Calculated properties

formula; case; theory; remark; result
O vacancy with added H near the amorphous HfO2/amorphous In3GaZn2O8 interface; in the amorphous In3GaZn2O8, 2.9 Å away from interface 1; TASK; "one site in one model; the glass itself may hold the carrier; the passivant doesn't stay bonded at the defect; includes a wider rearrangement of the stack; its depth differs with its charge; the same calculation in HSE06 missed its lab check"; transition level above valence band of amorphous In3GaZn2O8 (+3/+1) 1.78 eV
O vacancy near the amorphous Al2O3/amorphous In3GaZn2O8 interface; at a depth of 5.2 Å in amorphous Al2O3 from interface 1, 4-fold coordinated by Al; HISS; "one site in one model; one charge is only metastable; a nearby site is lower; a lower state of another sort isn't counted; a lower structure may be missing; the same calculation in HSE06 missed its lab check"; "transition level above valence band of amorphous In3GaZn2O8 (+2/+1) 4.59 eV; transition level above valence band of amorphous In3GaZn2O8 (+2/0) 4.21 eV"